formula; system; method; remark; result
RuCl4(ads) → RuCl3(ads) + Cl(ads) on Al-terminated RuAl(100), C2H5-precovered at 4.7 nm⁻²; 1.07 nm² surface supercell; rev-vdW-DF2; "this method missed its lab check on clean surfaces' barriers; the layer rearranges into a higher form than its reference, and a lower one may exist; the barrier may be too high, as the path starts above the reactants' lowest state"; transition-state energy relative to the adsorbed reactant 0.55 eV
the reaction CH3CH2OH* → CH2CH2OH* + H* on Rh(111) precovered with 2.5 Me-amd per nm²; 1.57 nm² cell, Me-amd: N,N'-dimethylacetamidinate; rev-vdW-DF2; this method missed its lab check on clean surfaces' barriers; "transition-state energy relative to the adsorbed reactant 0.87 eV; reverse activation barrier from the separately adsorbed products 0.70 eV"
decomposition of SiI2* into SiI* and I* over the Mo/Si-terminated (110) facet of MoSi2 in its tetragonal phase; -; r2SCAN+rVV10//rev-vdW-DF2; "the same calculation in rev-vdW-DF2 missed its lab check; the saddle has no imaginary mode on a rigid slab"; "transition-state energy relative to the adsorbed reactant 0.00 eV; transition-state energy referenced to the vapour-phase reactant -3.48 eV"
reaction Al(iPr-amd)(C2H5)* → Al(iPr-amd)* + C2H5* on Al/Cu-terminated η2-CuAl(001) (axes b < c < a); iPr-amd: N,N'-diisopropylacetamidinate; RPBE//rev-vdW-DF2; -; transition-state energy relative to the adsorbed reactant 0.28 eV